Simulation summary

| formula | symmetry | case | theory | theoretical energy band gap [eV] |
|---|---|---|---|---|
| Ti2ZrN3 | P-3m1 | on the lattice of Hf2ZrN3 | DFT-LDA | 0.00 |